Simulation summary

LDA predicts that rhombohedral Zn5Se4Te [R3m, No. 160] has an electron effective mass m* of 0.08 m_e.

GGA-PBEsol predicts that orthorhombic TaSbNbAsO10 [Amm2, No. 38] has an electron effective mass m* of 1.06 m_e.

GGA-PBEsol gives MoW2O9 [P-3m1] (remark: doubtful) an electron effective mass m* of 0.22 m_e.

PW91 gives orthorhombic YAl2InN4 [Cmmm, No. 65] an electron effective mass m* of 0.14 m_e.

r²SCAN gives monoclinic SnGeSTe [Cm, No. 8] an electron effective mass m* of 0.21 m_e.

r²SCAN gives orthorhombic Li9Bi2Sb [Immm, No. 71] (remark: doubtful) an electron effective mass m* of 0.34 m_e.

Experimentally, CdS (P63mc) has an electron mass of 0.21 m_e (average weighted mass). LDA gives cubic CdS [F-43m, No. 216] an electron effective mass m* of 0.10 m_e.

PBE+D2 predicts that rhombohedral GeSb2Se4 [R3m, No. 160] (remark: doubtful: the gap is so narrow that the bands may be inverted) has an electron effective mass m* of 0.15 m_e.

r²SCAN predicts that monoclinic ScIn2Cu3O6 [C2/m, No. 12] has an electron effective mass m* of 0.62 m_e.

GGA-PBE gives cubic Mg2AlTaO6 [Fm-3m, No. 225] an electron effective mass m* of 0.30 m_e.

r²SCAN gives GeHfSn4N8 [Pm] an electron effective mass m* of 0.18 m_e.

BLYP gives HfTi2SiO8 [Pm] an electron effective mass m* of 1.15 m_e.

GGA-PBE predicts that monoclinic Ga2AlBAs4 [Pm, No. 6] has an electron effective mass m* of 0.20 m_e.

r²SCAN predicts that rhombohedral CaCdSn2O6 [R3, No. 146] has an electron effective mass m* of 0.28 m_e.

GGA-PBEsol gives orthorhombic HfGeSn2O8 [Immm, No. 71] an electron effective mass m* of 0.24 m_e.

LDA gives monoclinic Li2TaNbN4 [C2/m, No. 12] (remark: doubtful) an electron effective mass m* of 0.48 m_e.

GGA-PBE predicts that rhombohedral In4GaP5 [R3m, No. 160] has an electron effective mass m* of 0.05 m_e.

optB86b-vdW predicts that a nanosheet of rhombohedral WSSe [R3m, No. 160] (2 layers) has an electron effective mass m* of 0.64 m_e.

GGA-PBE predicts that tetragonal Mg2SnSiN4 [I-4, No. 82] has an electron effective mass m* of 0.25 m_e.

GLLB-SC gives a nanosheet of monoclinic HfZrS2Se2 [P2/m, No. 10] (2 layers) an electron effective mass m* of 0.42 m_e.

LDA gives orthorhombic Li2TaNbO6 [Amm2, No. 38] (remark: doubtful) an electron effective mass m* of 2.46 m_e.

PBE+D3(BJ) gives a nanosheet of monoclinic Sb4SeTe5 [Cm, No. 8] (1 layer) an electron effective mass m* of 0.11 m_e.

GGA-PBEsol predicts that Mg4Zn2S3Te3 [Cm] has an electron effective mass m* of 0.21 m_e.

GGA-PBE gives cubic Li4ZnCdCl8 [F-43m, No. 216] an electron effective mass m* of 0.42 m_e.